DFT results

[vdW-DF3-opt1] ordered Hg0.5Mg0.5C2N2S2 [I-4] (remark: doubtful: it relaxed to a cell whose proportions differ from the given one's by over 8%): average electron effective mass = 1.47 m_e
[DFT (PBEsol)] Y3AuNiCuAl3 [P-6]: electron-phonon resistivity at 300 K = 38.7 uOhm cm